Computed values

Task: estimate the DFT (r2SCAN) result for monoclinic Nb2Zr2Ge3 (C2/m) (+0.75% biaxial strain in the (001) plane).
Answer: lattice parameter a 10.74 Å, unit cell dimension b 3.706 Å, unit cell dimension c 7.135 Å, density ρ 7.449 g/cm³, nearest-neighbor distance averaged over all atoms 2.699 Å and distance from germanium to the closest atom in its first coordination shell 2.650 Å

Task: estimate the PET-OMat-S (machine-learned potential) result for Nd2MnReSn2 (P-4m2).
Answer: min. optical phonon freq. at Γ (imag. as negative) 46.99 1/cm